Computed values

At the MVS level, BiLuO4 in C2/c shows a mean electron mass of 0.32 electron masses. At the MGGAC level, NaInS2 in P3m1 shows a mean electron mass of 0.26 electron masses. According to TASK, Pb2CaBr6 in C2/m (remark: doubtful) has a mean electron mass of 0.69 electron masses. At the DFT-PBEsol level, AgLaCaSe3 in P21/m shows a mean electron mass of 0.44 electron masses. According to DFT-PBEsol, ZnMg3S2Te2 in R3m has a mean electron mass of 0.20 electron masses. At the DFT-r2SCAN level, HgAgCsSe2 in I-4m2 shows a mean electron mass of 0.15 electron masses. According to optB88-vdW, ZnHg2CdS4 in I-42m has a mean electron mass of 0.05 electron masses. According to DFT-r2SCAN, Hg2Mg2SSe3 in P3m1 has a mean electron mass of 0.09 electron masses.